Calculated properties

Compound, Symmetry, Case, Functional, Voronoi spin population of the atom [electrons]
ordered Hf₀.₅Zr₀.₅O₂, Pc, "W-Al pair (WHf–AlHf), polar orthorhombic phase, Hf and Zr in alternate (001) planes, charge -2, spin 3/2, about C1 symmetry, nucleus: Hf with 7 O at 2.03 to 2.27 Å, 3.41 Å from the atom with the most spin", r2SCAN on HSE06 geometries, 0.009